Within r2SCAN+rVV10, K substituting for Cs (8-fold site) in Cs3MnH5 (space group I4/mcm) (1 in 12) is found to have a ΔE$_{sub}$ of 0.17 eV.
Within r²SCAN, a neutral vacancy on the Co sublattice in Mn$_2$CoSi (space group No. 139) (32-atom simulation cell, with respect to the elemental phases) (remark: doubtful: the cell may not be fully relaxed) is found to have a formation energy E$_f$ of 0.93 eV.
A (100)-oriented surface of LaSnO (space group No. 129) (6.1-Å-thick slab) was studied in HSE06 (remark: doubtful: it includes the strain energy of another functional's geometry), where its surface formation energy equals 0.62 J/m^2.
Within PBEsol, BaSrCa2Zn4Sn4 (space group C2/m) is found to have a DOS near E$_F$ (about ±0.4 eV) of 0.269 states/eV per atom and a mixing enthalpy with respect to P$\bar{3}$m1 BaCaZn$_2$Sn$_2$ and P$\bar{3}$m1 SrCaZn$_2$Sn$_2$ of 3.294 meV/atom.